First-principles data

Crystal & System & Theory & Remark & Result \\
\hline
barium-doped Hf0.5Zr0.5O2 in the polar Pca2_1 phase, Ba on 6.25% of cation sites with compensating V_O on 3.12% of O sites & polar-phase (001) in-plane lattice, ε_∥ = +2%, this phase in its lowest-energy epitaxial orientation, single quasirandom Hf15Zr15Ba2O62 supercell & r2SCAN+rVV10 & - & volume per cation site 34.64 Å³; (σ_xx + σ_yy)/2 with z along the plane normal, tensile positive 3.8 GPa \\
SiCHCH2* → CH2CH* + Si* step on the (101) face of Al/Cu-terminated θ-CuAl2 & - & RPBE//rev-vdW-DF2 & - & transition-state energy relative to the adsorbed reactant 0.78 eV \\
amorphous SiO2 with 4.1 OH per nm² & etch step (*O)2SiCl2 + Cl2(g) → (*O)SiCl3 + *OCl (Cl2 breaking the Si-O back bond; once the site has reacted with 1 HCl), at the Si that starts bonded to O at 1.60, O at 1.61, Cl at 2.03 and Cl at 2.04 Å, whose 1.61 Å bond breaks, 1.45 nm² cell & rev-vdW-DF2//r2SCAN+rVV10 & not checked against measurements; one patch of a glass that a learned potential made; one site of one small amorphous model; the surface is metastable, as it has a lower form & reactant adsorption energy (negative if bound) -0.46 eV; relative energy of the product (separated reactants = 0) 0.89 eV \\
clean α-Al2O3(0001) & Cl atom (in Cl5W; bonded to W; one of 3 alike) of reacted WCl6 (split into Cl5OW (with O from the slab, on Al) and Cl (on Al)), surface concentration Γ = 0.73 nm⁻² & HSE06 ΔSCF on r2SCAN+rVV10 geometries & its lab check passed, but had no case like this; other products may be lower; less sure, as electrons probably drifted into a level that the hole pulls down & Cl 2p3/2 BE (vs. E_vac of the adsorbate-free surface, one-point calibration to experiment) 204.66 eV \\